DFT results

Compound & Space group & Method & Result \\
\hline
C₁₄H₁₆N₂S & P1̄ & r²SCAN+rVV10 & average QTAIM charge of C 0.08 e; average QTAIM charge of H 0.09 e; average QTAIM charge of N -1.32 e; average QTAIM charge of S 0.17 e \\
Al2 W1 & P6₄22 & r2SCAN & average QTAIM charge of W -2.77 e; average QTAIM charge of Al 1.38 e \\
(VO)2P2O7 & Pbcn & r²SCAN+U & average QTAIM charge of V 2.22 e; average QTAIM charge of P 3.91 e; average QTAIM charge of O -1.36 e \\
Ag2 Ca2 Ge1 & C2/c & r2SCAN & average QTAIM charge of Ca 1.37 e; average QTAIM charge of Ag -0.78 e; average QTAIM charge of Ge -1.18 e \\
F10 Na1 Sb3 & P6₃ & r2SCAN & average QTAIM charge of Na 0.92 e; average QTAIM charge of Sb 2.25 e; average QTAIM charge of F -0.77 e \\
Ga3 La2 Pt4 Ti1 & P4̄m2 & r2SCAN & average QTAIM charge of La 1.62 e; average QTAIM charge of Ti 1.37 e; average QTAIM charge of Pt -1.42 e; average QTAIM charge of Ga 0.36 e \\
RhBi & Pnma & r2SCAN & average QTAIM charge of Rh -0.43 e; average QTAIM charge of Bi 0.43 e \\
MgGa4 & Imma & r2SCAN & average QTAIM charge of Mg 1.57 e; average QTAIM charge of Ga -0.39 e \\
Ga3 Ti4 V1 & I4/mcm & r2SCAN & average QTAIM charge of Ti 1.08 e; average QTAIM charge of V 0.40 e; average QTAIM charge of Ga -1.57 e \\
Ga5 Mn1 Ti1 & P4/mmm & r2SCAN & average QTAIM charge of Ti 1.21 e; average QTAIM charge of Mn 0.20 e; average QTAIM charge of Ga -0.28 e \\
Co3 Ga5 Mg2 & C2/c & r2SCAN & average QTAIM charge of Mg 1.58 e; average QTAIM charge of Co -0.74 e; average QTAIM charge of Ga -0.19 e \\
Co1 Hf6 Te2 & P6̄2m & r2SCAN & average QTAIM charge of Hf 0.92 e; average QTAIM charge of Co -2.07 e; average QTAIM charge of Te -1.71 e \\
Au1 Ga1 Mg6 & I4/mmm & r2SCAN & average QTAIM charge of Mg 0.83 e; average QTAIM charge of Au -3.04 e; average QTAIM charge of Ga -1.94 e \\
As3 Sb1 Si2 Zn2 & C2 & r2SCAN & average QTAIM charge of Zn 0.53 e; average QTAIM charge of Si 0.96 e; average QTAIM charge of Sb -0.28 e; average QTAIM charge of As -0.89 e \\
Al1 Ga1 Mo6 & Pm3̄ & r2SCAN & average QTAIM charge of Mo -0.14 e; average QTAIM charge of Ga -0.30 e; average QTAIM charge of Al 1.13 e \\
Ba4 Bi1 O1 Sb1 & Cmcm & r²SCAN+rVV10 & average QTAIM charge of Ba 1.31 e; average QTAIM charge of Bi -1.86 e; average QTAIM charge of Sb -1.91 e; average QTAIM charge of O -1.48 e \\
Au1 Cu1 Ga1 Mg3 Y3 & P6̄ & r2SCAN & average QTAIM charge of Y 1.57 e; average QTAIM charge of Mg 1.30 e; average QTAIM charge of Cu -3.13 e; average QTAIM charge of Au -2.94 e; average QTAIM charge of Ga -2.55 e \\
ramsdellite TiO₂ & - & r2SCAN & average QTAIM charge of Ti 2.35 e; average QTAIM charge of O -1.17 e \\
Cd2 Ga1 O4 Rb1 & I4̄2m & r2SCAN & average QTAIM charge of Rb 0.81 e; average QTAIM charge of Cd 1.23 e; average QTAIM charge of Ga 1.88 e; average QTAIM charge of O -1.28 e \\
La3 O7 W1 & P2₁/m & r²SCAN+U & average QTAIM charge of La 2.16 e; average QTAIM charge of W 2.86 e; average QTAIM charge of O -1.33 e \\
Al1 F6 Li1 Mg1 & P321 & r2SCAN & average QTAIM charge of Li 0.92 e; average QTAIM charge of Mg 1.80 e; average QTAIM charge of Al 2.64 e; average QTAIM charge of F -0.89 e \\
Ag2 Cs1 Ta1 Te4 & Ama2 & r²SCAN+rVV10 & average QTAIM charge of Cs 0.81 e; average QTAIM charge of Ag 0.04 e; average QTAIM charge of Ta 1.41 e; average QTAIM charge of Te -0.58 e \\
Mo1 Ta2 Ti2 & C2/m & r2SCAN & average QTAIM charge of Ti 0.95 e; average QTAIM charge of Ta -0.39 e; average QTAIM charge of Mo -1.12 e \\
Cs2 Sc2 Te6 Zr1 & C2/m & r²SCAN+rVV10 & average QTAIM charge of Cs 0.78 e; average QTAIM charge of Sc 1.70 e; average QTAIM charge of Zr 1.86 e; average QTAIM charge of Te -1.14 e \\
Fe1 La1 O6 Ti1 Zn1 & Pc & r²SCAN+U & average QTAIM charge of La 2.17 e; average QTAIM charge of Zn 1.31 e; average QTAIM charge of Fe 1.89 e; average QTAIM charge of Ti 2.33 e; average QTAIM charge of O -1.28 e \\
CsCrF6 & R-3m & r²SCAN+U & average QTAIM charge of Cs 0.97 e; average QTAIM charge of Cr 2.49 e; average QTAIM charge of F -0.58 e \\
La2Cu2Zn & C2/c & r2SCAN & average QTAIM charge of La 1.17 e; average QTAIM charge of Cu -0.83 e; average QTAIM charge of Zn -0.68 e \\
Fe4 Ni3 & P1̄ & r2SCAN & average QTAIM charge of Fe 0.26 e; average QTAIM charge of Ni -0.34 e \\
I6 In1 Na5 & C2/m & r²SCAN+rVV10 & average QTAIM charge of Na 0.87 e; average QTAIM charge of In 0.62 e; average QTAIM charge of I -0.83 e \\
La2 Rh5 Sb2 & P4/mmm & r2SCAN & average QTAIM charge of La 1.55 e; average QTAIM charge of Rh -0.64 e; average QTAIM charge of Sb 0.04 e \\
S1 Sc6 Te2 & C2/m & r2SCAN & average QTAIM charge of Sc 0.93 e; average QTAIM charge of Te -1.88 e; average QTAIM charge of S -1.85 e \\
MoRuP & P-62m & r2SCAN & average QTAIM charge of Mo 0.88 e; average QTAIM charge of Ru -0.24 e; average QTAIM charge of P -0.64 e \\